{"compound": "columbite-type CdNb2O6", "method": "DD-r2SCANH with spin-orbit coupling", "computed band gap [eV]": 5.9}
{"compound": "BaAl4O7", "space_group": "Pnma", "method": "DFT (r2SCAN)", "total magnetic moment per atom [Bohr magnetons per atom]": 0.0}
{"compound": "CaAl2P2", "space_group": "P6_3/mmc", "method": "DFT (r2SCAN)", "computed band gap [eV]": 0.5}
{"compound": "La2Rh6B", "space_group": "Fm-3m", "method": "DFT (r2SCAN)", "B_0 [GPa]": 164}
{"compound": "Li4CdIn3", "space_group": "Im-3m", "method": "r2SCAN+rVV10", "total magnetic moment per atom [Bohr magnetons per atom]": 0.0}
{"compound": "Sc6FeCu5", "space_group": "Immm", "system": "gap: HSE06, wavelength: 193, period: 100, width: 30, height: 150", "method": "Meep, on r2SCAN", "wire-grid polarisation extinction ratio for 193 nm light [dB]": 19.1, "pass-axis transmittance of the wire grid at 193 nm [%]": 30}
{"compound": "Hf3ZrO8", "space_group": "I-42m", "method": "DFT (r2SCAN)", "B_0 [GPa]": 197}
{"compound": "Ti3IrO", "space_group": "Cmcm", "method": "DFT (r2SCAN)", "second-highest principal plasma energy divided by the highest": 0.91, "planar-surface α_s [%]": 43, "luminous transmittance in daylight (10 nm film) [%]": 22, "−ε_1/ε_2 at 633 nm": 0.00, "reflectivity at 633 nm [%]": 54, "polarization contrast in reflectance at 633 nm [points]": 5}